Within HSE06, Sc3AlO6 [P-3m1] is found to have a computed smallest direct gap of 5.064 eV. beta-Ge3N4 (shear strain of +3.6% between the [1-100] and [11-20] directions) was studied in CAM-B3LYP, where its computed smallest direct gap equals 6.935 eV. Hf2N2S [P-3m1] (+2.25% [0001] uniaxial strain) was studied in AM05, where its computed smallest direct gap equals 2.003 eV. HfMg2O4 [C2/m] was studied in HSE06, where its computed smallest direct gap equals 5.551 eV. Within PBEsol+D3(BJ), Tl2MgSe4 [P-42m] (in the MgIn2Se4 lattice) is found to have a computed smallest direct gap of 0.316 eV. t-ZrO2 ((100) biaxial strain, ε = -1%) was studied in vdW-DF, where its computed smallest direct gap equals 4.089 eV. In the lab, ZrO2 (tetragonal, P42/nmc) shows a smallest direct gap of 5.87 eV (film, nanostructure, 5 nm layers in Al2O3 nanolaminate, Al2O3 absorption subtracted, optical transmission and reflection). Within optB88-vdW, In2S2Se [I41md] is found to have a computed smallest direct gap of 1.713 eV. Sn3ZrO8 [Pmmm] was studied in HSE06, where its computed smallest direct gap equals 3.325 eV. wurtzite AlSb [P63mc] was studied in HSE06, where its computed smallest direct gap equals 1.643 eV. Experimentally, AlSb (F-43m) has a smallest direct gap of 2.22 eV (single crystal, 300 K, p-type, electroreflectance). Within HSE06, BaGeAs2O8 [C2/m] is found to have a computed smallest direct gap of 5.241 eV. ordered CdSe0.5Te0.5 [I-42d] was studied in LDA, where its computed smallest direct gap equals 0.461 eV. Within HSE06, Sc2Li2Se3Te [C2] is found to have a computed smallest direct gap of 3.166 eV. Within TASK, BaAl2Te4 [I422] is found to have a computed smallest direct gap of 3.128 eV. Within HSE06, BeZn2S3 [Imm2] is found to have a computed smallest direct gap of 4.141 eV. Within HSE12s, K4H4TeSSe2 [Cm] is found to have a computed smallest direct gap of 3.731 eV, a hole mass (harmonic mean over directions) of 1.039 m_e, a shear modulus (Hill average) of 5.31 GPa, a Young's modulus (Hill average) of 13.87 GPa, a Poisson's ratio (Hill average) of 0.306 and a longitudinal speed of sound in a polycrystal of 2.792 km/s. Li2RbPBr6 [R-3] was studied in HSE06, where its computed smallest direct gap equals 3.711 eV.